Calculated properties

Si0.5Ge0.5(100)-(2×1):H (1 H per dimer atom), SiH4 adsorbed, 1.22 nm² cell by optB88-vdW//r2SCAN+rVV10 (remark: not checked against measurements; one random arrangement of the alloy) -> E_ads of the molecule (negative = bound) -0.27 eV
hydroxylated m-ZrO2(-111) surface (4.5 bridging OH/nm²), bis(acetylacetonato)dioxomolybdenum adsorbed, 1.33 nm² cell by optB88-vdW//r2SCAN+rVV10 (remark: not checked against measurements; includes a rearrangement of the surface) -> E_ads of the molecule (negative = bound) -2.02 eV
amorphous Al2O3 with 7.2 OH per nm², ethanethiol adsorbed, 1.11 nm² cell by ωB97M-V//r2SCAN+rVV10 (remark: not checked against measurements; one patch of a glass that a learned potential made; the slab has a lower form) -> E_ads of the molecule (negative = bound) -0.86 eV
clean molybdenum (110) surface, tetrakis(dimethylamido)hafnium adsorbed on a full inhibitor layer of butanethiol (bound by BuSH → C4H9S* + ½ H2; 5.9 per nm²), 1.54 nm² cell by optB88-vdW//r2SCAN+rVV10 (remark: not checked against measurements) -> E_ads of the molecule (negative = bound) -0.81 eV